compound	case	functional	remark	stable charge with the Fermi level at the VBM of 4H-SiC [e]	stable charge with the Fermi level at the CBM of 4H-SiC [e]
H_i near SiO2 on polar-face 4H-SiC (model 3)	1.4 Å past interface 1 into amorphous SiO2 on the 4H-SiC(0001) Si face, bonds to 1 C when charged +1, to 1 C when charged -1	HISS	one site in one model; shallow levels aren't counted; its rebonding leaves an atom further out short of a bond	1	-1